Computed values

[r²SCAN+rVV10] MnPSe4 (space group C2/m): exfoliation energy = 20.4 meV/Å², layer exfoliation energy (ΔE_exf) = 72 meV per atom, density of states D(EF) of the free-standing layer = 0.24 per eV per atom, work function of the layer = 5.23 eV, net magnetisation M of the isolated layer = 2.34 μB per formula unit
[r²SCAN+rVV10] manganese titanium selenide MnTiSe4 (space group P2/m): exfoliation energy = 20.7 meV/Å², layer exfoliation energy (ΔE_exf) = 74 meV per atom, density of states D(EF) of the free-standing layer = 0.27 per eV per atom, single-layer band overlap = 0.44 eV, work function of the layer = 5.47 eV
[r²SCAN+rVV10] YPSe2S2 (space group P-1): exfoliation energy = 15.2 meV/Å², layer exfoliation energy (ΔE_exf) = 54 meV per atom, monolayer ionization energy = 6.34 eV, χ (monolayer) = 4.27 eV
[r²SCAN+rVV10] Ba2MgCu2 intermetallic (space group R-3m): exfoliation energy = 30.4 meV/Å², layer exfoliation energy (ΔE_exf) = 107 meV per atom, density of states D(EF) of the free-standing layer = 0.97 per eV per atom, work function of the layer = 2.56 eV, monolayer thickness between outermost atomic centers = 5.14 Å
[r²SCAN+rVV10] Zr3TiSe8 (space group R-3m): exfoliation energy = 17.1 meV/Å², layer exfoliation energy (ΔE_exf) = 69 meV per atom, interlayer binding energy for an energetically more favourable stacking = 19.7 meV/Å², monolayer ionization energy = 5.82 eV, χ (monolayer) = 5.40 eV
[r²SCAN+rVV10] zinc nickel telluride ZnNi2Te3 (space group P2_1/m): exfoliation energy = 25.1 meV/Å², layer exfoliation energy (ΔE_exf) = 80 meV per atom, density of states D(EF) of the free-standing layer = 0.62 per eV per atom, work function of the layer = 4.54 eV, monolayer thickness between outermost atomic centers = 5.09 Å
[r²SCAN+rVV10] NiSnBi intermetallic (space group R-3m): exfoliation energy = 38.7 meV/Å², layer exfoliation energy (ΔE_exf) = 100 meV per atom, interlayer binding energy for an energetically more favourable stacking = 41.4 meV/Å², density of states D(EF) of the free-standing layer = 0.36 per eV per atom, work function of the layer = 4.00 eV
[r²SCAN+rVV10] Br2Pb2Se (space group R-3m): exfoliation energy = 12.2 meV/Å², layer exfoliation energy (ΔE_exf) = 40 meV per atom, interlayer binding energy for an energetically more favourable stacking = 12.4 meV/Å², monolayer ionization energy = 6.60 eV